DFT results

crystal; space group; case; functional; on-site force constant of Ru (softest direction) [eV/Å²]; on-site force constant of Ru (intermediate direction) [eV/Å²]; on-site force constant of Ru (stiffest direction) [eV/Å²]
bixbyite In2O3; Ia-3; Ru_In center, In site of S6 symmetry, q = +2, 3 unpaired electrons; HSE06; 25.0; 34.6; 34.6